We ran r²SCAN ΔSCF on r²SCAN+rVV10 geometries on a surface Ti atom (bonded to 5 O, and to Cl of the adsorbate; 1.6 Å below the adsorbate-free surface's top heavy atom; one of 2 alike) beside intact adsorbed Si(nPr)Cl3 on surface-hydroxylated anatase TiO2(001) (4.7 OH_t/nm²) (surface coverage 0.78 nm⁻²) (remark: its lab check passed, but had no case like this; the real surface's full reconstruction is left out; less sure for a transition metal in a compound) and found that its ΔBE(Ti 2p3/2) vs. the substrate peak is -0.06 eV, its initial-state contribution to the Ti 2p3/2 core-level shift relative to the substrate peak is -0.11 eV and its relaxation contribution to the Ti 2p3/2 chemical shift with respect to the substrate peak is 0.05 eV. We ran r²SCAN ΔSCF on r²SCAN+rVV10 geometries on a surface Ti atom (bonded to 8 Si, and to Cl of the adsorbate; 0.1 Å above the adsorbate-free surface's top heavy atom; one of 3 alike) beside reacted GaCl3 (split into Ga (on Si) and 3 × Cl (on Ti)) on pristine (001) facet of C54-type TiSi2 (surface coverage 0.64 nm⁻²) (remark: its lab check passed, but had no case like this; the thin slab distorts; the surface is metastable, as it has a lower form; other products may be lower) and found that its ΔBE(Ti 2p3/2) vs. the substrate peak is 0.86 eV, its initial-state contribution to the Ti 2p3/2 core-level shift relative to the substrate peak is 1.17 eV and its relaxation contribution to the Ti 2p3/2 chemical shift with respect to the substrate peak is -0.31 eV. When a surface Ti atom (bonded to 5 N, and to C of the adsorbate; 0.1 Å below the adsorbate-free surface's top heavy atom; one of 4 alike) beside reacted CF (split into C (on N and Ti) and F (on Ti)) on clean (100)-oriented TiN surface (surface coverage 0.86 nm⁻²) is calculated with RPBE ΔSCF on r²SCAN+rVV10 geometries (remark: its lab check passed, but had no case like this; other products may be lower), the ΔBE(Ti 2p3/2) vs. the substrate peak is 0.11 eV.